1. MgMoO4 (Cmcm): HSE06 hybrid DFT lattice parameter a 5.729 Å, lattice constant b 8.664 Å, lattice parameter c 6.421 Å
2. monoclinic Pt3HfS8 (No. 12), nanosheet, 1-layer slab: r²SCAN+D3(BJ) ionization potential 6.5 eV
3. monoclinic Na4RbI5 (No. 12): HISS+SOC computed smallest direct gap 4.589 eV
4. V5Al2C3 (R-3m), neutral C vacancy (site 2 of 2), 40-atom cell, from the pure elements: optPBE-vdW (remark: doubtful: it includes the strain energy of another functional's geometry) formation enthalpy 1.4 eV
5. rhombohedral perovskite AlBiO3, Fe incorporated on the Al sublattice, site fraction 1/8: PBEsol+DMFT max. long-lived d moment (PM state) 4.695 Bohr magnetons, max. d-shell μ_inst 4.722 Bohr magnetons
6. orthorhombic Hg2CdSe2Te(110) (No. 36), 13.2 Å thick layer: SOGGA conduction band minimum below the vacuum level 4.6 eV
7. orthorhombic Sc2O2ClBr (No. 25), nanosheet, 2-layer-thick film: r²SCAN+D3(BJ)-ATM (remark: doubtful) conduction band minimum below the vacuum level 4.1 eV
8. β-B3Si, vanadium incorporated on the Si sublattice (site 1 of 2), site fraction 1/8: N12 (remark: doubtful: it includes the strain energy of another functional's geometry) substitution energy 2.9 eV
9. ScGeTe (P4/nmm), (100) surface, 5.7 Å film: r2SCAN meta-GGA γ_surf 1.1 J/m2
10. cubic CuPt7 (No. 225), Ga incorporated on the Cu sublattice, site fraction 1/4: DFT-LDA electronic DOS in a window of about ±0.4 eV centered on the Fermi energy 1.103 states/eV per atom
11. MgCd5STe5 (P3m1), neutral S-on-Te antisite (site 3 of 5), 36-atom cell, from the pure elements: HSE06 hybrid DFT (remark: doubtful: it includes the strain energy of another functional's geometry) formation enthalpy -0.3 eV
12. TiW6 (R-3m), neutral W vacancy (next to 3 Ti and 11 W), 28-atom cell: r2SCAN meta-GGA electronic DOS in a window of about ±0.4 eV centered on the Fermi energy 0.605 states/eV per atom
13. tetragonal Mo4Ta3Ti (No. 123), neutral Ta vacancy (site 1 of 3), 32-atom supercell, referenced to the pure elements: GGA-PBEsol formation enthalpy 4.4 eV
14. monoclinic Ga4NP2As (No. 8), Te incorporated on the P sublattice (site 2 of 4), site fraction 1/12: r2SCAN meta-GGA substitution energy 1.6 eV
15. monoclinic Tl5Nb2S4Br9 (No. 12): r2SCAN meta-GGA lattice parameter a 12.56 Å, lattice constant b 16.09 Å, lattice parameter c 7.266 Å
16. tetragonal RbCl2F (No. 123): GGA-PBEsol (remark: doubtful) reciprocal of the direction-averaged inverse hole effective mass 2.267 m0
17. 1T-VBr2, nanosheet, 4-layer-thick film: HSE06+D3 (remark: not the ground state) conduction band minimum below the vacuum level 2.4 eV
18. trigonal In5Cu2Au2Ni6 (No. 156), Pt incorporated on the Ni sublattice (site 2 of 6), site fraction 1/18: SevenNet-0 (machine-learned potential) substitution energy -0.8 eV
19. triclinic AlGa6As4Sb3 (No. 1), neutral As antisite on the Sb site (site 3 of 3), 28-atom supercell, referenced to the pure elements: r²SCAN+rVV10 formation enthalpy -0.4 eV
20. orthorhombic Ge3C2(110) (No. 44), 4.9 Å thick layer: DFT-LDA WF 4.7 eV
21. orthorhombic Al2Ga3CuO8 (No. 44), N incorporated on the O sublattice (next to 2 Al and 2 Ga), site fraction 1/16: GGA-PBEsol total magnetic moment per cell 1 Bohr magnetons, largest on-site spin moment 0.364 Bohr magnetons
22. monoclinic CoRh4 (No. 12): SevenNet-l3i5 (machine-learned potential) wavenumber of the lowest-lying optical phonon at the Brillouin zone centre (negative if imaginary) 113.3 cm^-1
23. monoclinic AlIn2AsSb2 (No. 6), neutral In vacancy (site 2 of 4), 24-atom supercell, referenced to the pure elements: r2SCAN meta-GGA (remark: doubtful) formation enthalpy 2.7 eV
24. cubic Al2RhRu(110) (No. 225), 8.4 Å thick layer: DFT-LDA electronic DOS in a window of about ±0.2 eV centered on the Fermi energy 0.565 states/eV per atom